formula; space group; functional; result
LiAtO3; P63; r²SCAN; "m_n* parallel to the (001) plane 0.58 m_e; m_e*[001] 0.66 m_e"
NaRuP₂O₈; R3̄; r²SCAN; m_n* parallel to the (001) plane 2.5 m_e